W on Ta's site in Ta4N5 (I4/m) was studied in RPBE on r²SCAN geometries (remark: not checked against measurements), where its defect formation energy of dissolved W, chemical potentials fixed by bulk W and bulk Ta equals 2.09 eV.
An F atom (bonded to La of the surface; accepting 3 H bonds from O) of reacted HF (split into F (on La) and H (on O)) on hydroxylated hexagonal La2O3(0001), with 10.0 OH per nm² (coverage 0.83 per nm²) was studied in r²SCAN ΔSCF on r²SCAN+rVV10 geometries (remark: not checked against measurements; one of several forms of this termination; the surface is metastable, as it has a lower form; other products may be lower), where its F 1s binding-energy shift excluding final-state relaxation, relative to F bound to H in gaseous HF equals -3.50 eV.
Within r²SCAN+rVV10, the band of the Si-O stretch of O bonded to Ga and Si (one mode per cell) at the reacting site before the step O-H* + O-Si(SiCl3)Cl2* → (O)2Si(SiCl3)Cl* + HCl (earlier: Si2Cl6 binds at O-H and loses Cl as HCl; SiCl3 = trichlorosilyl) on amorphous InGaZnO4 surface model (OH coverage = 6.9 nm⁻²) (1.2 nm² cell) (remark: one small patch, and a learned potential made the glass) is found to have an average bond length for the stretching mode of 1.589 Å and an interatomic force constant along the bond axis, from the Cartesian Hessian of 33.6 eV/Å².
Y on Zr's site in HfZrO4 (Pc) (polar orthorhombic phase, Hf and Zr in alternate (001) planes, charge +1, spin 1, about C1 symmetry, nucleus: O with 2 Hf at 2.08 to 2.13 Å, 1 Zr at 2.20 Å and 1 Y at 3.04 Å, 4.61 Å from the atom with the most spin) was studied in DD-PBE0 on HSE06 geometries (remark: a lower, rearranged state exists), where its a_iso(¹⁷O) equals -3.65 MHz, its electron–nuclear dipolar coupling constant T for ¹⁷O (A∥ = A_iso + 2T) equals -4.29 MHz, its ¹⁷O C_Q equals 0.78 MHz and its Voronoi spin population of the atom equals 0.049 electrons.
(In, Y) co-doped layered hexagonal AlN with 8.33% In and 8.33% Y on the cation sites, layers held flat (stress-free, one quasi-random Al40In4Y4N48 cell) was studied in HSE06 on r²SCAN+rVV10 geometries (remark: this method missed its lab check), where its calculated band-gap energy (counting any defect levels) equals 3.58 eV.
the CH3CH2OH* → CH3CHOH* + H* step on the (0001) facet of Ru precovered with 1.3 hfac per nm² (1.59 nm² cell, hfac: hexafluoroacetylacetonate) was studied in r²SCAN+rVV10//rev-vdW-DF2 (remark: the same calculation in rev-vdW-DF2 missed its lab check on clean surfaces' barriers), where its forward activation barrier from the adsorbed reactant equals 0.83 eV and its reverse activation energy relative to the separately adsorbed products equals 0.85 eV.
Within GGA-PBEsol, the band of the O-H stretch of OH bonded to Si (one mode per cell) at the reacting site before the step O-SiMe3* + GaMe3 → O-GaMe2* + SiMe4 (earlier: SiMe3(NMe2) binds at O-H and loses NMe2 as HNMe2) on α-cristobalite SiO2(101) with a single-silanol density of 4.9 nm⁻² (1.6 nm² cell) (remark: such values missed their lab check in r2SCAN+rVV10) is found to have a harmonic normal-mode frequency of 3651 1/cm.
An O atom (bonded to 3 Ga; 3.09 Å from the defect) (the higher in coupling of 2 such) at interstitial H (charge -1; as a hydroxyl; nearest metals Ga at 2.4 Å, Ga at 2.5 Å, Ga at 2.7 Å, Ga at 2.9 Å and Ga at 3.2 Å) in amorphous-phase Ga2O3 was studied in r²SCAN (remark: such values missed their lab check; a learned potential made the glass; metals trap two of the electrons; includes a lasting rearrangement of the glass), where its ¹⁷O quadrupolar coupling constant C_Q equals 5.81 MHz and its asymmetry η_Q of the quadrupole coupling tensor equals 0.42.